Computed values

Task: estimate the TASK result for near-interface In_Si in an a-SiO2/a-InGaZnO4 stack (2.1 Å into the amorphous SiO2 from interface 2, at a site bonded to 4 O) (remark: one site in one model; a metastable level in HSE06; includes a wider rearrangement of the stack; involves a charge at which the stack's own anions bond to each other; not converged with the cell's size; the same calculation in HSE06 missed its lab check).
Answer: transition level above valence band of amorphous InGaZnO4 (+1/0) 0.30 eV

Task: estimate the HSE06-D3(BJ)//r²SCAN+rVV10 result for the reaction Ag* + Cl* + DME(g) → Ag vacancy + AgCl(DME)(g) (DME = 1,2-dimethoxyethane) at a top Ag atom (originally bonded to 4 Cl) on AgCl(100) (1.81 nm² cell) (remark: not checked against measurements; the whole slab distorted, so it may not be the real surface).
Answer: overall reaction energy per atom removed 1.88 eV

Q: What does HSE give for N on C's site next to S on C's site in C [Fd-3m] (charge 0, spin 1/2, about Cs symmetry, nucleus: C with 4 C at 1.51 to 1.55 Å, 3.95 Å from the atom with the most spin) (remark: this charge is never the stable one)?
A: The principal ¹³C hyperfine value (smallest in size) is 35.1 MHz, the principal ¹³C hyperfine value (middle in size) is 35.2 MHz, the principal ¹³C hyperfine value (largest in size) is 38.6 MHz and the core-polarization part of the isotropic ¹³C hyperfine coupling is -0.51 MHz.

Q: What does HSE06 ΔSCF on r²SCAN geometries give for a complex of a Cl substitutional on O and a H interstitial in Cu2O [Pn-3m, No. 224] (charge 0, atom: Cu with 1 O at 1.96 Å, 1 Cl at 2.19 Å and 2 Cu at 2.41 to 2.52 Å, part of the defect) (remark: such values missed their lab check, which had only other elements)?
A: The core-level Cu 2p binding-energy shift (relative to the perfect crystal) is -0.08 eV.

Q: What does G0W0@ωB97X-D3(BJ)//ωB97X-D3(BJ) give for gaseous ZrCp(NH2) (name: amido(cyclopentadienyl)zirconium) (remark: not checked against measurements)?
A: The binding energy of occupied level 1 (counted from the highest, with levels of like energy grouped) is 5.8 eV, the binding energy of occupied level 2 (counted from the highest, with levels of like energy grouped) is 6.1 eV, the binding energy of occupied level 3 (counted from the highest, with levels of like energy grouped) is 8.8 eV, the binding energy of occupied level 4 (counted from the highest, with levels of like energy grouped) is 9.0 eV, the binding energy of occupied level 5 (counted from the highest, with levels of like energy grouped) is 9.2 eV and the binding energy of occupied level 6 (counted from the highest, with levels of like energy grouped) is 9.4 eV.

Q: What does LAK on r²SCAN geometries give for an O atom (bonded to 1 In and 3 Zn at 1.99 to 2.12 Å) in amorphous In-Zn oxide (In:Zn = 1:5) (defect-free, quenched sample 3) (remark: such values missed their lab check; a learned potential made the glass)?
A: The quadrupole coupling C_Q of ¹⁷O is 2.11 MHz.

Q: What does rev-vdW-DF2 give for atomic H on the TiN(100) surface (1.4 H atoms/nm², most stable site) (remark: run without spin, though it may be magnetic)?
A: The height of H above the clean surface's top atoms is 1.82 Å, the distance from H to the nearest Ti is 1.77 Å and the Bader charge of H is -0.48 e.

Q: What does HSE06 on r²SCAN geometries give for a Zn atom (bonded to 4 O; 2.89 Å from the defect) at interstitial H (charge +1; as a hydroxyl; nearest metals Zn at 2.3 Å, Zn at 2.4 Å, Zn at 2.8 Å, Zn at 2.9 Å and In at 2.9 Å) in amorphous InGaZnO_x (In/Ga/Zn molar ratio 1/3/6) (remark: such values missed their lab check; a learned potential made the glass)?
A: The quadrupole coupling C_Q of ⁶⁷Zn is -21.2 MHz.

Task: estimate the r²SCAN+rVV10 result for the band of the symmetric N-C stretch of CH3 bonded to N (one mode per cell) at the reacting site after the step SiMe3(NMe2) → SiMe3* + NMe2* on bare monoclinic HfO2 (-111) slab (1.3 nm² cell) (remark: not checked against measurements; the product may have lower forms).
Answer: infrared intensity (per cell, field normal to the surface) 0.9 km/mol

Task: estimate the r²SCAN result for Os on Si's site in TaSi2 [P6222] (remark: not checked against measurements).
Answer: solution energy (against bulk Os and bulk Si) 1.99 eV

Task: estimate the r²SCAN+rVV10 result for the reaction Ga* + 3 F* + Si(CH3)3(OCH3)(g) → Ga vacancy + GaF2(OCH3)(g) + SiF(CH3)3(g) at a top Ga atom (originally bonded to 6 F) on six-coordinated surface site of GaF3(01-12) (2.01 nm² cell) (remark: this method missed its lab check on which materials etch).
Answer: overall reaction energy per atom removed 4.32 eV

Q: What does LAK on r²SCAN geometries give for an O atom (bonded to 3 In and 1 Ga; 3.32 Å from the defect) at an O vacancy with one H 2.6 Å away (charge -1; as H on metal; the missing O was bonded to 2 In and 1 Ga; the metals nearest to the vacant site are In at 1.4 Å, In at 1.9 Å, Ga at 2.2 Å, In at 3.4 Å and In at 3.4 Å) in amorphous oxide of In and Ga in the atomic ratio 2:1 (remark: such values missed their lab check; a learned potential made the glass; metals trap two of the electrons, and in HSE06 such forms are almost never as stable as charge +1)?
A: The quadrupole coupling C_Q of ¹⁷O is -2.81 MHz.

Task: estimate the r²SCAN result for an O atom (bonded to 3 In and 1 Zn; 3.99 Å from the defect) at interstitial H (charge -1; as H on metal; nearest metals In at 1.9 Å, In at 1.9 Å, In at 3.2 Å, In at 3.2 Å and In at 3.5 Å) in amorphous oxide of In and Zn in the atomic ratio 5:1 (remark: not checked against measurements; a learned potential made the glass; usually not the lowest form at this charge; includes a lasting rearrangement of the glass; without the cell's charged background, about 0.2 eV higher per unit of positive charge; with the core hole its sign may differ).
Answer: initial-state O 1s binding-energy shift (relative to its element's mean in the defect-free film) -0.24 eV and initial-state O 1s binding-energy shift (relative to the same atom without the defect) -0.10 eV

Task: estimate the r²SCAN+rVV10 result for SrO-terminated tetragonal SrTiO3(001), initially clean, with 0.8 HBr nm⁻² adsorbed (1.21 nm² cell).
Answer: shift of the vacuum level from the unmodified surface (against the potential deep in the slab) 1.26 eV

Task: estimate the BEEF-vdW on rev-vdW-DF2 geometries result for an ordered monolayer of the alcohol C10H5F17O (R-OH → RO* + H*, R = 1H,1H,2H,2H-perfluorodecyl, H* on a surface anion) on clean AlN(10-10) surface (remark: not checked against measurements; a small difference, which magnifies errors).
Answer: reaction energy per added molecule (on going from 2.16 to 2.59 per nm², negative if favourable) -4.4 eV and reaction energy per added molecule (on going from 2.59 to 3.24 per nm², negative if favourable) -4.0 eV

Q: What does r²SCAN give for hydrogen interstitial (H_i) in amorphous In-W oxide with In:W = 5:1 (charge -1, with H bonded to In at 1.78 Å, In at 2.23 Å, and 2.49 Å from the nearest O) (remark: a learned potential made the glass; this method's wavenumbers just missed their lab check)?
A: The highest harmonic wavenumber of H is 1667 cm-1 and the Bader charge of H is -0.46 e.

Q: What does HSE give for a Ge dangling bond with three Ge back-bonds in the near-interface region of Ge(111) covered by GeO2 (0.8 Å into the Ge from interface 2) (remark: one site in one model; one charge is only metastable; this method failed its lab check on Si and SiC)?
A: The transition level above valence band of Ge (+1/0) is -0.20 eV, the transition level below conduction band of Ge (+1/0) is 0.87 eV, the transition level above valence band of amorphous GeO2 (+1/0) is 3.33 eV and the transition level below conduction band of amorphous GeO2 (+1/0) is 1.86 eV.

Q: What does rev-vdW-DF2 give for a 2-atom Re cluster on monolayer 1T-SnS2 (lowest form found, including any reaction with the surface) (remark: the same calculation in r2SCAN+rVV10 missed its lab check; it reacts with the surface, and a lower structure may well be missing)?
A: The energy per atom relative to the bulk metal is 1.78 eV and the binding energy per atom against free atoms (positive if bound) is 6.30 eV.

Q: What does optB88-vdW//rev-vdW-DF2 give for Co(acac)3 adsorbed on Si-terminated CoSi2(111) precovered with 4.0 Si per nm² (1.49 nm² cell, acac: acetylacetonate) (remark: the same calculation in rev-vdW-DF2 missed its lab check on clean surfaces)?
A: The adsorption energy (negative if bound) is -1.58 eV and the change in adsorption energy from the clean surface (positive if weaker) is -0.50 eV.

Task: estimate the detailed balance with unit sticking on RPBE//rev-vdW-DF2 result for CO adsorbed on the Al-terminated Ni2Al3(10-11) surface (remark: the same calculation in rev-vdW-DF2 missed its lab check on binding energies).
Answer: log10 of the desorption rate constant in s⁻¹ (200 °C) 9.2, log10 of the desorption rate constant in s⁻¹ (300 °C) 10.5 and log10 of the desorption rate constant in s⁻¹ (400 °C) 11.4

Task: estimate the G0W0@ωB97X-D3(BJ)//ωB97X-D3(BJ) result for gaseous Rh(iPr-amd)(CO) (name: carbonyl(N,N'-diisopropylacetamidinato)rhodium) (remark: not checked against measurements).
Answer: binding energy of occupied level 19 (counted from the highest, with levels of like energy grouped) 15.4 eV, binding energy of occupied level 20 (counted from the highest, with levels of like energy grouped) 16.2 eV, binding energy of occupied level 21 (counted from the highest, with levels of like energy grouped) 16.8 eV, binding energy of occupied level 22 (counted from the highest, with levels of like energy grouped) 17.5 eV, binding energy of occupied level 23 (counted from the highest, with levels of like energy grouped) 18.2 eV and binding energy of occupied level 24 (counted from the highest, with levels of like energy grouped) 18.8 eV

Q: What does RPBE//r²SCAN+rVV10 give for the etch step (*Si)2(*SiH)SiF + HF(g) → (*Si)(*SiH)SiF2 + *SiH (HF breaking the Si-Si back bond; doped with P; P in place of a subsurface Si, two bonds from the site) on Si(100)-2×1 with the dangling bond of every dimer atom saturated by one H (1.18 nm² cell) (remark: r2SCAN+rVV10 missed its lab check on barriers; a state is metallic, and so sensitive to the k-mesh; for very heavy doping, and the dopant's effect is uncertain by about 0.1 eV)?
A: The activation barrier (from the adsorbed state) is 1.62 eV, the transition-state energy (relative to the separated reactants) is 1.56 eV and the reverse barrier is 1.74 eV.

Q: What does RPBE give for N/Rh(110) (single adatom) (remark: the same calculation in r2SCAN+rVV10 missed its lab check on barriers)?
A: The hopping diffusion barrier in the easiest direction is 0.700 eV.

Task: estimate the r²SCAN result for an In atom (with a share of the trapped electrons; neighbours O at 2.05, 2.12 and 2.18 Å; nearest metal In at 2.81 Å; 3.8 Å from the defect) at interstitial H (charge -1; as a hydroxyl; nearest metals In at 2.6 Å, In at 2.6 Å, In at 2.7 Å, Ga at 3.1 Å and In at 3.1 Å) in amorphous InGaZnO_x (In/Ga/Zn molar ratio 4/1/1) (remark: such values missed their lab check, which had only other elements; a learned potential made the glass; metals trap two of the electrons, and in HSE06 such forms are almost never as stable as charge +1; includes a lasting rearrangement of the glass).
Answer: quadrupole coupling C_Q of ¹¹⁵In -277 MHz and field-gradient asymmetry η 0.65